Y5Ir2Ga [Fmmm], Hf substituting for Y (3-fold site), 1 in 20; r2SCAN+SOC; density of states within about 0.4 eV of the Fermi level 0.853 states/eV per atom